Calculated properties

NaCa14B5N15 (space group #83) by r2SCAN -> formation energy -1.21 eV atom⁻¹